crystal  space group  system  functional  remark  formation energy [eV atom⁻¹]  experiment
Hf8C3N3  Cm, #8  Cm order with 67% unlike pairs  DFT-r2SCAN  -  -1.4  -
NiPtMnCo2Al5  Pm, #6  -  optB86b-vdW  doubtful: it includes the strain energy of another functional's geometry  -0.6  -
InPN2  Pmmn, #59  -  rev-vdW-DF2  -  0.3  -
Zr2CaBaO6  Amm2, #38  -  DFT (LDA)  doubtful: it includes the strain energy of another functional's geometry  -3.6  -
Al2AsP  F-43m, #216  -  DFT-PBE  doubtful: it includes the strain energy of another functional's geometry  -0.5  -
Sn3HfZr2O9  Cmmm  -  DFT (LDA)  doubtful: it includes the strain energy of another functional's geometry  -2.7  -
V3Mn3Sn2  Pm  -  DFT-PBE  doubtful: it includes the strain energy of another functional's geometry  0.0  -
FeMoB  Fmmm, #69  -  PET-OMat-S (machine-learned potential)  -  -0.2  -
BiCaLi  F-43m, #216  -  DFT (LDA)  -  -0.8  -
TaBiSr2O6  I4/m, #87  -  DFT-PBE  -  -2.5  -
InAg2  P63/mmc, #194  -  AM05  -  0.0  -
PdPt3Ni4Si8  Pm  -  DFT (LDA)  doubtful: it includes the strain energy of another functional's geometry  -0.6  -
Sn2OH2  C2/m, #12  -  DFT-r2SCAN  doubtful: it includes the strain energy of another functional's geometry  -0.3  -
AgLa  Pm-3m, #221  -  DFT-PBEsol  -  -0.2  -
CoPdMn2  Pmmm, #47  -  DFT (LDA)  not the ground state  0.3  -
ScInNa2F6  Fm-3m, #225  -  DFT-PBEsol  -  -2.8  -
GaInPAs  R3m, #160  -  revPBE  -  -0.3  -
Ga4AsSb3  Amm2, #38  Amm2 order with 42% unlike pairs  DFT-PBE  -  -0.2  -
Fe3PdNi2  C2/m  -  PET-OMat-S (machine-learned potential)  -  0.0  -
PbAgLaSb  P4/nmm, #129  -  DFT-PBE  -  -0.5  -
Mo2WNbSe8  P-6m2, #187  -  DFT (LDA)  doubtful: it includes the strain energy of another functional's geometry  -0.7  -
Sn8HgAu  C222, #21  -  vdW-DF2  -  0.1  -
MoSn2Te6  C2/m  -  DFT (LDA)  doubtful: it includes the strain energy of another functional's geometry  -0.1  -
Ga5BAs6  P3m1, #156  -  DFT-r2SCAN  -  -0.3  -
TaCr2  Fd-3m  -  DFT-r2SCAN  doubtful: it includes the strain energy of another functional's geometry  0.1  formation enthalpy = -27 kJ/mol (cubic, 298 K)
GaInSc2O6  P-6m2, #187  -  MACE-MPA-0+D3(BJ) (machine-learned potential)  -  -2.8  -
Pb3GeSe4  P4/mmm  -  SCAN  doubtful: it includes the strain energy of another functional's geometry  -0.4  -
MoW3Te8  P-6m2, #187  -  rev-vdW-DF2  -  -0.1  -
Nd3FeCrSe7  P63  -  DFT-PBE  -  -1.6  -
CoRb3F5  P4/mbm, #127  -  PBE+U  -  -2.7  -
NiPtSe2  R3m, #160  -  MACE-MPA-0 (machine-learned potential)  doubtful: it includes the strain energy of another functional's geometry  -0.2  -
MnCu2SiO4  Pc, #7  -  PBE+U  -  -1.8  -